Simulation summary

compound; symmetry; case; method; result
LiCdBO3; P-1, No. 2; CB electrons; r2SCAN + SOC; "Seebeck coefficient (1e+18 cm⁻³ doping, 600 K) -490 μV/K; Seebeck coefficient (1e+19 cm⁻³ doping, 600 K) -295 μV/K; Seebeck coefficient (1e+20 cm⁻³ doping, 600 K) -122 μV/K"
SrTe2F10; C2/c, No. 15; CB electrons; HSE06 + SOC; "Seebeck coefficient (1e+18 cm⁻³ doping, 600 K) -667 μV/K; Seebeck coefficient (1e+19 cm⁻³ doping, 600 K) -469 μV/K; Seebeck coefficient (1e+20 cm⁻³ doping, 600 K) -273 μV/K; Seebeck coefficient (1e+21 cm⁻³ doping, 600 K) -90 μV/K"